DFT results

ordered SrSe0.25S0.75 (space group Pm-3m) / PBE (remark: doubtful: it includes the strain energy of another functional's geometry) / mixing enthalpy with respect to Fm-3m SrSe and Fm-3m SrS: 11.08 meV atom⁻¹